Calculated properties

Crystal & Case & Theory & Remark & Distance from gold to the closest atom in its first coordination shell [Å] & First-shell Au bond distance (max.) [Å] \\
\hline
ε-Au3In & ε_[001] = -2%, uniaxial & DFT-r2SCAN & doubtful: two programs disagree under PBEsol & 2.907 & 3.061 \\